Calculated properties

With r2SCAN+rVV10, we obtain for CaC2S2O6F6 (R-3) a computed band gap of 7.31 eV. With HSE, we obtain for fluorine replacing oxygen next to boron replacing silicon (F_O–B_Si) in orthorhombic Si2N2O (No. 36) (remark: B_Si–F_O(-2) is lower with its parts further apart; the host may rearrange around B_Si–F_O(-2)) a net spin moment (charge -2) of 0 μB. Calculations on monoclinic CsHgGeSe3 (No. 12) with r2SCAN+rVV10 yield a computed band gap of 1.60 eV. Calculations on a lithium-on-potassium antisite defect (Li_K) in rhombohedral K2LiAlH6 (No. 166) (Wyckoff 6c, x = 0, y = 0, z = 0.29, at equilibrium with the competing phases the host would decompose into) with r2SCAN with HSE06 band edges yield a formation energy with Fermi level at valence band top (charge 0) of 1.17 eV and a formation energy with Fermi level at valence band top (charge -1) of 5.17 eV. With r²SCAN, we obtain for migration of the titanium interstitial in tetragonal SnO (No. 129) (tetragonal, charge state +2) (remark: r2SCAN's barrier changed by +0.40 eV from the smaller supercell to the larger, so it may not be converged in the cell's size) a migration barrier (within the (0 0 1) plane) of 2.30 eV. With r²SCAN, we obtain for the (001) surface of TiRu4Al3 (I4/mmm) (ending in 2 Al over 2 Ru and, on the other side, ending in 2 Ru over TiAl) a mean surface energy of 2.72 J/m² and a mean tensile surface stress averaged over directions of 0.9 N/m. With HSE, we obtain for the tetragonal Sr4As2O(001) surface (No. 139) (Sr termination above As, from the bulk band edges) an electron affinity of 1.88 eV. With HSE, we obtain for Al on B's site next to C on N's site in h-BN (P63/mmc) a binding energy (positive if they attract) (Fermi level at the valence band's top) of 0.57 eV, a binding energy (positive if they attract) (Fermi level at mid-gap) of -0.34 eV and a binding energy (positive if they attract) (between neutral defects) of -0.21 eV.